First-principles data

interstitial hydrogen near the SiO2-on-Si0.5Ge0.5(001) interface, Si0.5Ge0.5 strained to Si, 2.1 Å inside the Si0.5Ge0.5 from interface no. 1, bonded to 2 Si for the +1 charge state, to 1 Si for the -1 charge state by HISS (remark: one site in one model; a metastable level in HSE06; includes a wider rearrangement of the stack; its depth differs with its charge; the same calculation in HSE06 missed its lab check) → (0/-1) charge transition level above the VBM of Si0.5Ge0.5 0.44 eV
Ge vacancy close to the interface of a Si0.5Ge0.5 epilayer pseudomorphically strained to Si(001), 0.7 Å into Si0.5Ge0.5 from interface no. 1, site having 1 Ge and 3 Si atoms as bonding partners by DFT-HSE06 (remark: one site in one model; a nearby site is lower; a lower state of another sort isn't counted; includes a wider rearrangement of the stack; this method missed its lab check) → (0/-1) charge transition level above the VBM of Si0.5Ge0.5 0.37 eV, E_c − E(0/-1), Si0.5Ge0.5 0.36 eV, defect level (0/-1) above E_V of silicon 0.88 eV, E_CBM(Si) − ε(0/-1) 0.24 eV, (-1/-2) charge transition level above the VBM of Si0.5Ge0.5 0.48 eV, E_c − E(-1/-2), Si0.5Ge0.5 0.25 eV